First-principles data

When P-6m2 GaSe(0001) on R3m MoS2(0001) is calculated with r²SCAN+rVV10 with HSE06 band edges, the hole barrier from GaSe into MoS2 is 0.282 eV and the electron barrier from MoS2 into GaSe is 0.652 eV. We ran r²SCAN+rVV10 with HSE06 band edges on the SrTiO3(110)/LaTaO4(100) heterojunction and found that its hole barrier from SrTiO3 into LaTaO4 is 0.110 eV and its electron barrier from LaTaO4 into SrTiO3 is -1.55 eV. When the HgCdO2(11-1)/CdGeAs2(110) heterojunction is calculated with r²SCAN+rVV10 with HSE06 band edges, the hole barrier from HgCdO2 into CdGeAs2 is -1.26 eV and the electron barrier from CdGeAs2 into HgCdO2 is 0.138 eV. When R-3c AlF3(10-14) on P3121 GeO2(10-11), fit 3 is calculated with r²SCAN+rVV10 with HSE06 band edges, the hole barrier from AlF3 into GeO2 is -3.03 eV and the electron barrier from GeO2 into AlF3 is 2.28 eV. We ran r²SCAN+rVV10 with HSE06 band edges on F-43m ZnS(110) on Pnma GdScO3(100) (remark: 4f levels left out) and found that its hole barrier from ZnS into GdScO3 is 1.61 eV and its electron barrier from GdScO3 into ZnS is -1.26 eV. We ran r²SCAN+rVV10 with HSE06 band edges on P63mc ZnO(10-10) on P2/c ScTaO4(010) and found that its hole barrier from ZnO into ScTaO4 is 1.15 eV and its electron barrier from ScTaO4 into ZnO is -2.12 eV. We ran r²SCAN+rVV10 with HSE06 band edges on the KZnF3(110)/LiRhO2(10-14) heterojunction and found that its hole barrier from KZnF3 into LiRhO2 is -3.79 eV and its electron barrier from LiRhO2 into KZnF3 is -0.800 eV. We ran r²SCAN+rVV10 with HSE06 band edges on the CsF(100)/Na3AgO2(110) heterojunction and found that its hole barrier from CsF into Na3AgO2 is -4.77 eV and its electron barrier from Na3AgO2 into CsF is 0.277 eV. When the WS2(0001)/GaSe(0001) (P63/mmc) heterojunction is calculated with r²SCAN+rVV10 with HSE06 band edges, the hole barrier from WS2 into GaSe is -0.116 eV and the electron barrier from GaSe into WS2 is -0.405 eV. We ran r²SCAN+rVV10 with HSE06 band edges on the LiF(100)/InGaP2(001) [zincblende (100)] heterojunction and found that its hole barrier from LiF into InGaP2 is -5.38 eV and its electron barrier from InGaP2 into LiF is 4.69 eV. We ran r²SCAN+rVV10 with HSE06 band edges on Fd-3m MgAl2O4(110) on Pnma CaSnO3(001) and found that its hole barrier from MgAl2O4 into CaSnO3 is -0.108 eV and its electron barrier from CaSnO3 into MgAl2O4 is 2.95 eV. We ran r²SCAN+rVV10 with HSE06 band edges on P-3m1 CaI2(0001) on P-3m1 BaMg2As2(0001) and found that its hole barrier from CaI2 into BaMg2As2 is -3.31 eV and its electron barrier from BaMg2As2 into CaI2 is -0.607 eV. We ran r²SCAN+rVV10 with HSE06 band edges on the Si(110)/Si3Ge(112) [diamond structure (110)] heterojunction and found that its hole barrier from Si into Si3Ge is -0.281 eV and its electron barrier from Si3Ge into Si is 0.00989 eV. In the lab, the interface of Si with Si0.75Ge0.25 shows a conduction band offset of 20 meV (Si0.75Ge0.25's edge is the higher, film, SiGe compressively strained on unstrained Si, type II, heavily doped, uncertainty at least 60 meV, X-ray photoelectron spectroscopy). In the lab, the interface of Si0.75Ge0.25 with Si shows a valence band offset of 0.13 eV (Si0.75Ge0.25's edge is the higher). We ran r²SCAN+rVV10 with HSE06 band edges on Fm-3m NaCl(110) on R3m BaTiO3(11-20), fit 2 and found that its hole barrier from NaCl into BaTiO3 is -1.83 eV and its electron barrier from BaTiO3 into NaCl is 1.19 eV. When the polar orthorhombic ZrO2(110)/As2Se3(010) heterojunction is calculated with r²SCAN+rVV10 with HSE06 band edges, the hole barrier from ZrO2 into As2Se3 is -1.80 eV and the electron barrier from As2Se3 into ZrO2 is 1.73 eV. When the AgI(110)/CuNbO3(110) heterojunction, coincidence cell 2 is calculated with r²SCAN+rVV10 with HSE06 band edges, the hole barrier from AgI into CuNbO3 is 0.515 eV and the electron barrier from CuNbO3 into AgI is 0.550 eV.